Calculated properties

CHGNet 0.3.0 (machine-learned potential) gives CdSn2I3Br3 (Cm) (remark: doubtful: it includes the strain energy of another functional's geometry) a ΔE_mix vs. C2/m CdSn₂I₆ and C2/m CdSn₂Br₆ of -13.89 meV per atom.